Computed values

optPBE-vdW run on CaPd2Sc2 (P4/mbm), (100) facet, t_film = 11.7 Å (remark: doubtful: it includes the strain energy of another functional's geometry) finished: surface energy = 1.19 J/m2
SCAN run on AuCuK4P2 (C2/m) finished: theoretical band gap = 1.21 eV